Simulation summary

r2SCAN gives Ni atom migration along the coincidence-matched Rh(111)/TiN(111) heterointerface with Ti-terminated TiN (matched at 16:13 surface cells, rotated by 13.9°, TiN strained by -0.4% and -0.4%) (remark: this method missed its lab check; an idealized interface; metastable, as the host can rebuild around the defect) a segregation energy, E_seg, with respect to the most stable bulk site in Rh (negative for attraction) of -0.12 eV.